formula	symmetry	case	functional	remark	kink formation energy E_k [meV]	average thermal kink spacing estimated at 25 °C for non-interacting kinks [nm]	average thermal kink spacing estimated at 200 °C for non-interacting kinks [nm]	average thermal kink spacing estimated at 400 °C for non-interacting kinks [nm]
Cu	Fm-3m, cubic	single B-step kink (close-packed step, triangular microfacet) on (111), modeled as a stepped and kinked (9 11 5) surface, not reconstructed, inter-kink distance = 6.3 Å, terrace width = 7.3 Å	r²SCAN+rVV10 on rescaled PBEsol geometries	this method missed its lab check; not converged with the slab's thickness or the k-mesh	154	50	5.7	2.0
Ir	Fm-3m, cubic	single B-step kink (close-packed step, triangular microfacet) on (111), modeled as a stepped and kinked (13 15 7) surface, not reconstructed, inter-kink distance = 9.5 Å, terrace width = 7.8 Å	DFT-PBEsol	the same calculation in r2SCAN+rVV10 missed its lab check; not converged with the slab's thickness or the k-mesh	362	180000	970	70